diamond cubic Si (Fd-3m), interstitial Fe next to interstitial H, charge +2, spin 3/2, about Cs symmetry by DD-PBE0 on HSE06 geometries -> spin population summed over all Fe atoms 2.50 electrons, spin population summed over all H atoms 0.00 electrons, spin population summed over all Si atoms 0.49 electrons
clean TiN(100) surface, reaction [C6H6N]* + Mo(PhEt)2 → [C6H6N]Mo(PhEt)* + PhEt (Mo(PhEt)2 = bis(ethylbenzene)molybdenum) at a full inhibitor layer of aniline (bound by aniline → C6H6N* + ½ H2; 4.5 per nm²), less one molecule per cell,, A = 1.78 nm² per cell by rev-vdW-DF2//r2SCAN+rVV10 (remark: not checked against measurements; a structure isn't fully relaxed) -> ΔE$_{rxn}$ (separated reactants → adsorbed products) 0.77 eV, E(separated products) − E(separated reactants) 1.30 eV
hydroxylated monoclinic HfO2(-111), with 2.3 terminal OH and 2.3 bridging OH per nm², N atom (bonded to C and N, and to Hf of the surface) of intact adsorbed 1,2,4-triazole, coverage 0.76 per nm² by HSE06 ΔSCF on r2SCAN+rVV10 geometries (remark: its lab check passed, but had no case like this) -> nitrogen 1s ionisation energy referred to the adsorbate-free surface's vacuum level after calibration against a single measured line 405.52 eV
p-OSG (SiCOH) with 2 CH3 per 3 Si (cell composition Si$_{27}$C$_{18}$O$_{45}$H$_{54}$), reaction Si-CH3 + H2 → Si-H + CH4 of one molecule with one Si-CH3 bond, for one representative 1.84 Å Si–C bond, attacked Si coordinated by 3 O and 1 C, leaving C by 3 H and 1 Si, at 111°, 111° and 111° to the breaking bond by r2SCAN+rVV10 (remark: this method missed its lab check on reaction energies; the glass is a bond-switching model) -> reaction energy E$_{rxn}$ (w.r.t. the isolated molecule and bare glass, by-product outgassed, negative if downhill) 0.01 eV
reaction of the HF$_2$⁻ anion with Ge(OH)$_2$F–OGe(OH)$_3$ (model compound for GeO$_2$) that cleaves the Ge–O linkage in water, 3 additional explicit H₂O, etchant at 1 mol L⁻¹, alternative pathway (associative) rather than the lowest found by LC-ωPBE-D3(BJ)/SMD//B3LYP-D4 (remark: this method missed its lab check) -> overall free-energy barrier ΔG‡ (25 °C, largest climb from the reactants or any earlier minimum) 45.4 kJ/mol
methylated a-SiO$_2$ representing SiOCH, with surface densities of 2.8 nm⁻² for Si-CH$_3$ and 1.4 nm⁻² for OH, reaction OH* + aniline → NHPh* + H2O, A = 1.45 nm² per cell by HSE06-D3(BJ)//r2SCAN+rVV10 (remark: not checked against measurements; one patch of a glass that a learned potential made; the slab may have a lower form) -> ΔE$_{rxn}$ (separated reactants → adsorbed products) -0.34 eV, E(separated products) − E(separated reactants) 0.08 eV, energy required to desorb the gaseous product 0.42 eV
oxygen impurity at the (11-22)[1-100] symmetric tilt boundary in hexagonal close-packed ruthenium, solute replacing Ru at 0.8 Å from the GB plane, coverage of 1 atom per 0.95 nm² by r2SCAN (remark: this method missed its lab check) -> E$_{seg}$ vs. interstitial solute in bulk Ru (E$_{seg}$ < 0: segregation favored) -0.20 eV
gas-phase reaction V(NEtMe)4 → V(NEtMe)3 + NEtMe by a collision-limit estimate on PBE0-D3(BJ) (remark: not checked against measurements) -> upper-bound log10 k(p→∞) at 200 °C, with k in s⁻¹ -9.2, upper-bound log10 k(p→∞) at 300 °C, with k in s⁻¹ -4.0, upper-bound log10 k(p→∞) at 400 °C, with k in s⁻¹ -0.4